## tetragonal InTlTe₂
GGA-PBE results
orientationally averaged effective hole mass (harmonic average): 0.439 m₀

## ordered Sn₀.₅Si₀.₅O₂ (#141)
GGA-PBEsol results
orientationally averaged effective hole mass (harmonic average): 2.417 m₀

## ZrSiC2 (P3m1), P3m1 order with 38% unlike pairs
GGA-PBE results
remark: doubtful: the gap is so narrow that the bands may be inverted
orientationally averaged effective hole mass (harmonic average): 0.264 m₀

## Ti₃SrBa₂O₉ (#65)
GGA-PBE results
remark: doubtful
orientationally averaged effective hole mass (harmonic average): 1.094 m₀

## C (Ia-3), +2.4% biaxial strain in the (110) plane, other dimensions held
SCC-DFTB (tight binding) results
orientationally averaged effective hole mass (harmonic average): 0.630 m₀
observed: unstrained C (diamond, Fd-3m): hole mass 0.75 m_e (300 K, density-of-states)

## tetragonal WMgSr₂O₆, (001)-plane biaxial strain: -1%
revPBE+SOC results
remark: doubtful
orientationally averaged effective hole mass (harmonic average): 2.134 m₀

## nitratine (NaNO₃) (#167), ε_[112̄0] = +1%, uniaxial
GGA-PBE results
remark: doubtful
orientationally averaged effective hole mass (harmonic average): 7.169 m₀

## Na₅RbS₆ (#38), (010)-plane biaxial strain: +1.5%
DFT-LDA results
orientationally averaged effective hole mass (harmonic average): 1.195 m₀
energy relative to the unstrained structure: 1.223 meV per atom
average in-plane stress (σ_xx + σ_yy)/2 (tensile > 0): 0.721 GPa

## β-Ge₃N₄, ε_[11̄00] = +2.25%, uniaxial
GGA-PBEsol results
remark: doubtful
orientationally averaged effective hole mass (harmonic average): 4.760 m₀

## NiScAs (#216)
mBJ results
orientationally averaged effective hole mass (harmonic average): 0.290 m₀

## Ti2N2O (Imm2), on the lattice of Ge2N2O
r²SCAN results
orientationally averaged effective hole mass (harmonic average): 2.078 m₀

## Sr2HfZrO6 (I4/m), +0.8% biaxial strain in the (001) plane
DFT-LDA results
remark: doubtful
orientationally averaged effective hole mass (harmonic average): 2.485 m₀